Calculated properties

1. CaLaPd4Ga2 (space group P-6m2), (11-20) surface, 6.5 Å film: PBEsol (remark: doubtful) average DOS within approximately ±0.2 eV of the Fermi level 0.604 states/eV per atom
2. HfN (space group P63/mmc): r²SCAN+SOC average DOS within approximately ±0.4 eV of the Fermi level 0.134 states/eV per atom
3. NbZnF6 (space group Immm): BEEF-vdW (remark: doubtful: the average over energy may be far from the value at the Fermi level itself, and can even change the other way) average DOS within approximately ±0.4 eV of the Fermi level 1.024 states/eV per atom
4. AgYSTe (space group C2/m): r2SCAN mean atomic volume 25.8 Å^3/atom